## gaseous BH2Ph, name: phenylborane
binary-encounter-Bethe (BEB) theory on G0W0 levels//ωB97X-D3(BJ) results
remark: not checked against measurements
electron-impact total ionization cross section (TICS) at 70 eV: 16.6 Å²
electron-impact total ionization cross section (TICS) at 100 eV: 16.0 Å²
electron-impact total ionization cross section (TICS) at 200 eV: 12.5 Å²
electron-impact total ionization cross section (TICS) at 500 eV: 7.25 Å²
electron-impact total ionization cross section (TICS) at 1000 eV: 4.38 Å²

## SnO2 (P42/mnm), rutile-type structure, in tension along [001], other stresses relaxed
GGA-PBEsol results
remark: past the first instability in r2SCAN
true stress in tension at 37.5% strain: 32.2 GPa

## gaseous Pd(allyl)F, name: (allyl)fluoropalladium
binary-encounter-Bethe (BEB) theory on G0W0 levels//ωB97X-D3(BJ) results
remark: not checked against measurements
electron-impact total ionization cross section (TICS) at 10 eV: 0.0811 Å²
electron-impact total ionization cross section (TICS) at 12 eV: 0.692 Å²
electron-impact total ionization cross section (TICS) at 15 eV: 2.29 Å²
electron-impact total ionization cross section (TICS) at 20 eV: 5.33 Å²
electron-impact total ionization cross section (TICS) at 30 eV: 9.87 Å²
electron-impact total ionization cross section (TICS) at 50 eV: 13.9 Å²

## amorphous In-Ga-Zn oxide (In:Ga:Zn = 2:3:1), O atom (bonded to 2 In and 2 Ga; 2.82 Å from the defect) at an O vacancy (charge 0; the missing O was bonded to 2 In and 2 Ga; nearest metals Ga at 1.6 Å, In at 1.8 Å, In at 2.5 Å, Ga at 2.8 Å and Zn at 2.9 Å)
r²SCAN results
remark: not checked against measurements; a learned potential made the glass; with the core hole its sign may differ
O 1s binding energy shift in the initial-state approximation, relative to the O mean in the pristine film: 0.07 eV
initial-state ΔBE(O 1s) vs. the same atom without the defect: 0.09 eV